Computed values

PBE0-D3(BJ)//ωB97X-D3(BJ) predicts that gaseous Mo(EtCp)(CO)2 (name: dicarbonyl(ethylcyclopentadienyl)molybdenum) has a vertical ionization energy of 7.02 eV. ωB97M-V//ωB97X-D3(BJ) gives gaseous FeCpCl (name: chloro(cyclopentadienyl)iron) (remark: not checked against measurements) a vertical ionization energy of 8.64 eV, a vertical electron affinity of 1.19 eV, an adiabatic electron affinity of 1.27 eV and an anion vertical detachment energy of 1.28 eV.